Calculated properties

formula, space group, case, method, remark, result
ordered Cu₂ZnSi₀.₅Ge₀.₅Se₂Te₂, Amm2, -, BLYP+D3(BJ), doubtful: it includes the strain energy of another functional's geometry, ΔE_f -0.08 eV/atom
Ti₂SiSbTe₂, P4̄m2, in the Ti₂SiAsTe₂ lattice, DFT-LDA, -, theoretical electronic band gap 0.00 eV
HfSnPt3Se10, P3m1, -, HSE06 hybrid DFT, doubtful: the gap is so narrow that the bands may be crossed or inverted, theoretical E_g (direct) 1.149 eV
ordered In₀.₅Ga₀.₅BN₂, P1, -, r2SCAN meta-GGA, -, electron band mass 0.29 m₀
PbSnS2, Amm2, -1% biaxial strain in the (001) plane, MS0, -, electron band mass 0.21 m₀
V3W3Sb2, R32, -, MGGAC, -, N(E) within ~0.2 eV of E_F 0.628 states/eV per atom
Cd₃PbSeTe₃, P3m1, -, DFT (PBEsol), without LO-TO splitting, highest phonon wavenumber at q = 0 (without LO–TO splitting) 170 cm⁻¹
Sc₂PdZn, Fm3̄m, -, DFT (PBEsol), "doubtful: differences from other cells or methods may come from unequal k-meshes, smearings or other settings", minimum optical phonon frequency ω_min at the Γ point (imaginary modes negative) 78.01 cm⁻¹
Zn₆SSe₂Te₃, Pm, -, PET-OMat-S (machine-learned potential), -, mean atomic volume 25.8 A^3/atom
PbSn2HgTe4, P2/m, -, DFT-LDA, -, N(E) within ~0.4 eV of E_F 0.321 states/eV per atom
ordered Mg₁.₅Cd₀.₅Hf₂Pd₃, Pm, -, rVV10, -, mean atomic volume 19.4 A^3/atom
Pd4Mg3Al, Im-3m, -, TPSS, -, N(E) within ~0.4 eV of E_F 0.373 states/eV per atom
As2S2Se, R-3m, -, rev-vdW-DF2, -, electron band mass 0.16 m₀
ordered Ga₀.₅Al₀.₅As₀.₅Sb₀.₅, Pmc2₁, -, SG4, -, modulus of rigidity (Hill average) 32.54 GPa; VRH Young's modulus 82.95 GPa; isotropic Poisson ratio (VRH) 0.275; empirically estimated Vickers hardness 4.913 GPa; polycrystalline longitudinal sound velocity 4.690 km/s; transverse sound velocity v_t of the polycrystalline aggregate 2.614 km/s
diamond cubic tin, -, -, LAK, -, N(E) within ~0.2 eV of E_F 0.036 states/eV per atom
ordered Hg₀.₂₅Zn₀.₇₅Te, I4̄2m, -, vdW-DF3-opt1, -, ΔE_f -0.35 eV/atom